Mo incorporated on the Zn sublattice (Mo$_\text{Zn}$) in hexagonal zinc telluride (#181) (1 out of 12) was studied in DD-PBE0, where its calculated maximum bandgap in the neighbourhood of the Fermi energy equals 0.761 eV, its calculated electronic gap between occupied and empty levels equals 0.761 eV, its total magnetization of the cell equals 2 μB and its largest local spin magnetic moment μ$_{spin}$ equals 1.708 μB. In experiments on undoped ZnTe (zincblende, F-43m), the band gap is 2.28 eV (300 K).

Within PBEsol, trigonal cobalt aluminide (#156) is found to have an average DOS within approximately ±0.2 eV of the Fermi level of 0.910 states/eV per atom, a DOS spin polarization near E$_{F}$ of -39.38 % and a largest local spin magnetic moment μ$_{spin}$ of 1.342 μB.